Simulation summary

We ran HSE06 on r2SCAN geometries on a Ga atom (bonded to 4 O at 1.80 to 1.90 Å) (the higher in coupling of 2 such) in non-crystalline Ga<sub>2</sub>O<sub>3</sub> (defect-free, quenched sample 8) (remark: such values missed their lab check; a learned potential made the glass) and found that its nuclear quadrupole coupling constant C_Q of ⁷¹Ga is 19.9 MHz.
When a Ga atom (bonded to 4 O; 2.89 Å from the defect) at an O vacancy with one H 2.4 Å away (charge -1; as H on metal; the missing O was bonded to 2 In, 1 Ga and 1 Zn; the metals nearest to the vacant site are In at 1.5 Å, In at 1.8 Å, Zn at 2.6 Å, Ga at 2.9 Å and Zn at 3.7 Å) in amorphous oxide with a metal composition of In:Ga:Zn = 5:1:3 is calculated with LAK on r2SCAN geometries (remark: such values missed their lab check; a learned potential made the glass; it may ionize in a larger cell; metals trap two of the electrons, and in HSE06 such forms are almost never as stable as charge +1), the nuclear quadrupole coupling constant C_Q of ⁷¹Ga is 20.0 MHz.
We ran r²SCAN on a Ga atom (bonded to 4 O and 1 H; to 4 O without the defect; 1.97 Å from the defect) at interstitial H (charge -1; as H on metal; nearest metals Ga at 1.9 Å, Ga at 2.0 Å, In at 2.0 Å, Zn at 2.6 Å and In at 3.3 Å) in amorphous oxide with a metal composition of In:Ga:Zn = 2:3:1 (remark: such values missed their lab check; a learned potential made the glass; usually not the lowest form at this charge) and found that its nuclear quadrupole coupling constant C_Q of ⁷¹Ga is 24.4 MHz and its quadrupolar asymmetry parameter η<sub>Q</sub> is 0.52.
When a Ga atom (neighbours O at 1.86, 1.86, 1.86 and 1.87 Å; nearest metal Ga at 2.86 Å; 2.34 Å from the defect) at an O vacancy (charge +2; the missing O was bonded to 1 In and 3 Ga; nearest metals Ga at 2.1 Å, Ga at 2.2 Å, Ga at 2.3 Å, In at 2.5 Å and Ga at 3.1 Å) in amorphous oxide with a metal composition of In:Ga:Zn = 1:4:1 is calculated with HSE06 on r2SCAN geometries (remark: such values missed their lab check; a learned potential made the glass; includes a lasting rearrangement of the glass), the nuclear quadrupole coupling constant C_Q of ⁷¹Ga is 17.0 MHz and the quadrupolar asymmetry parameter η<sub>Q</sub> is 0.24.
When a Ga atom (neighbours O at 1.80, 1.80, 1.81 and 1.97 Å; nearest metal In at 3.00 Å; 2.84 Å from the defect) at an O vacancy (charge +2; the missing O was bonded to 1 In and 2 Ga; nearest metals Ga at 2.0 Å, In at 2.6 Å, Zn at 2.8 Å, Ga at 2.8 Å and Ga at 3.2 Å) in low-density a-InGaZnO<sub>4</sub> (ρ = 5.24 g/cm³) is calculated with LAK on r2SCAN geometries (remark: such values missed their lab check; a learned potential made the glass; includes a lasting rearrangement of the glass), the nuclear quadrupole coupling constant C_Q of ⁷¹Ga is 31.0 MHz and the quadrupolar asymmetry parameter η<sub>Q</sub> is 0.18.
We ran LAK on r2SCAN geometries on a Ga atom (neighbours O at 1.87, 1.89, 1.95 and 1.98 Å; H at 1.93 Å; nearest metal In at 3.03 Å; 1.93 Å from the defect) at an O vacancy with one H 2.6 Å away (charge -1; as H on metal; the missing O was bonded to 3 In and 1 Ga; the metals nearest to the vacant site are In at 1.7 Å, Ga at 2.2 Å, In at 2.2 Å, Ga at 2.5 Å and Ga at 3.5 Å) in amorphous In-Ga-O with In:Ga = 2:1 (remark: such values missed their lab check; a learned potential made the glass; metals trap two of the electrons, and in HSE06 such forms are almost never as stable as charge +1) and found that its nuclear quadrupole coupling constant C_Q of ⁷¹Ga is 10.5 MHz and its quadrupolar asymmetry parameter η<sub>Q</sub> is 0.39.
When a Ga atom (bonded to 5 O at 1.84 to 1.94 Å) in amorphous oxide with a metal composition of In:Ga:Zn = 1:2:1 (defect-free, quenched sample 6) is calculated with HSE06 on r2SCAN geometries (remark: such values missed their lab check; a learned potential made the glass), the nuclear quadrupole coupling constant C_Q of ⁷¹Ga is 8.2 MHz.
When a Ga atom (bonded to 4 O; 3.59 Å from the defect) at an O vacancy (charge 0; the missing O was bonded to 4 Zn; nearest metals Zn at 1.6 Å, Zn at 1.8 Å, Zn at 1.8 Å, Zn at 2.9 Å and Zn at 3.1 Å) in amorphous oxide with a metal composition of In:Ga:Zn = 1:3:6 is calculated with HSE06 on r2SCAN geometries (remark: such values missed their lab check; a learned potential made the glass), the nuclear quadrupole coupling constant C_Q of ⁷¹Ga is 17.2 MHz.
When a Ga atom (bonded to 4 O at 1.81 to 1.92 Å) in amorphous Ga-Zn-O with Ga:Zn = 5:1 (defect-free, quenched sample 8) is calculated with HSE06 on r2SCAN geometries (remark: such values missed their lab check; a learned potential made the glass), the nuclear quadrupole coupling constant C_Q of ⁷¹Ga is 16.0 MHz.
We ran HSE06 on r2SCAN geometries on a Ga atom (bonded to 5 O at 1.89 to 2.05 Å) in amorphous In-Ga-O with In:Ga = 1:2 (defect-free, quenched sample 7) (remark: such values missed their lab check; a learned potential made the glass) and found that its nuclear quadrupole coupling constant C_Q of ⁷¹Ga is 11.5 MHz.
When a Ga atom (bonded to 4 O at 1.83 to 1.87 Å) (the higher in coupling of 2 such) in amorphous Ga-Zn-O with Ga:Zn = 2:1 (defect-free, quenched sample 5) is calculated with HSE06 on r2SCAN geometries (remark: such values missed their lab check; a learned potential made the glass), the nuclear quadrupole coupling constant C_Q of ⁷¹Ga is 14.6 MHz.
When a Ga atom (bonded to 4 O; 3.29 Å from the defect) at interstitial H (charge +1; as a hydroxyl; nearest metals Ga at 2.4 Å, Ga at 2.5 Å, Ga at 2.6 Å, Ga at 2.8 Å and Ga at 3.1 Å) in amorphous In-Ga-O with In:Ga = 1:5 is calculated with r²SCAN (remark: such values missed their lab check; a learned potential made the glass; includes a lasting rearrangement of the glass), the nuclear quadrupole coupling constant C_Q of ⁷¹Ga is -28.4 MHz and the quadrupolar asymmetry parameter η<sub>Q</sub> is 0.75.
We ran r²SCAN on a Ga atom (bonded to 3 O and 1 H; to 4 O without the defect; 1.74 Å from the defect) at an O vacancy holding one H (charge +1; as H on metal; the missing O was bonded to 3 Ga; nearest metals Ga at 1.8 Å, Ga at 1.8 Å, Ga at 3.3 Å, Ga at 3.4 Å and Ga at 3.4 Å) in amorphous In-Ga-Zn oxide (In:Ga:Zn = 1:3:2) (remark: such values missed their lab check; a learned potential made the glass) and found that its nuclear quadrupole coupling constant C_Q of ⁷¹Ga is 24.2 MHz and its quadrupolar asymmetry parameter η<sub>Q</sub> is 0.45.
We ran HSE06 on r2SCAN geometries on a Ga atom (bonded to 4 O at 1.81 to 1.86 Å) in amorphous oxide with a metal composition of In:Ga:Zn = 3:2:1 (defect-free, quenched sample 6) (remark: such values missed their lab check; a learned potential made the glass) and found that its nuclear quadrupole coupling constant C_Q of ⁷¹Ga is 14.5 MHz.
When a Ga atom (bonded to 4 O at 1.80 to 1.89 Å) in amorphous Ga-Zn-O with Ga:Zn = 1:1 (defect-free, quenched sample 5) is calculated with r²SCAN (remark: such values missed their lab check; a learned potential made the glass), the nuclear quadrupole coupling constant C_Q of ⁷¹Ga is -18.7 MHz and the quadrupolar asymmetry parameter η<sub>Q</sub> is 0.70.
When a Ga atom (bonded to 4 O; 3.34 Å from the defect) at an O vacancy holding one H (charge -1; as H on metal; the missing O was bonded to 1 In and 3 Zn; nearest metals In at 1.6 Å, Zn at 2.0 Å, Zn at 2.0 Å, Zn at 2.2 Å and Zn at 3.1 Å) in amorphous oxide with a metal composition of In:Ga:Zn = 2:1:3 is calculated with LAK on r2SCAN geometries (remark: such values missed their lab check; a learned potential made the glass; it may ionize in a larger cell; metals trap two of the electrons, and in HSE06 such forms are almost never as stable as charge +1), the nuclear quadrupole coupling constant C_Q of ⁷¹Ga is 12.2 MHz.